PtAl<sub>2</sub> (platinum dialuminide) in Fm-3m, cubic, Hf dopant on an Al site; DFT-r2SCAN (remark: not checked against measurements); heat of solution of hafnium (references: bulk Hf and bulk Al) 0.39 eV